KOH·H2O (Cm); r2SCAN+rVV10, at 0 K, by one route; spontaneous polarisation 31.5 μC cm⁻²
Ge2P2S6 (C2/m); r2SCAN+rVV10, at 0 K, by one route; spontaneous polarisation 0.0 μC cm⁻²
lithium hexafluoroferrate (Li3FeF6) (R3); PBE+U, at 0 K, by one route; spontaneous polarisation 34.0 μC cm⁻²